1. MgYSc (100) surface in No. 129, film thickness 5.0 Å: optB88-vdW DOS near E<sub>F</sub> (about ±0.2 eV) 1.817 states/eV per atom
2. BaMgIn<sub>3</sub>, slab model of the (100) surface, t ≈ 7 Å, outermost In atoms replaced with Tl: PBEsol DOS near E<sub>F</sub> (about ±0.2 eV) 0.744 states/eV per atom
3. ordered InGa<sub>0.5</sub>Al<sub>0.5</sub>S<sub>3</sub> (110) surface in No. 15, film thickness 8.3 Å: HSE06 electron affinity 4.06 eV
4. Ru<sub>3</sub>Pt<sub>4</sub>NiAl<sub>4</sub> in No. 8, substitutional Au impurity at the Pt site (AuPt) (next to 3 Al and 5 Ru), 1 in every 12 substituted: r2SCAN+SOC (remark: doubtful: it includes the strain energy of another functional's geometry) substitutional energy 0.85 eV